Calculated properties

m-HfO2, Y replacing Hf complexed with Ta replacing Hf, charge 0, atom: Ta with 7 O at 1.91 to 2.21 Å, part of the defect
functional: PBEsol ΔSCF on r2SCAN geometries
remark: such values missed their lab check, which had only other elements; the frozen core may make Ta's shifts 10 to 20% too large
ΔE_B(Ta 4f) relative to Ta_Hf (q = +1): -0.28 eV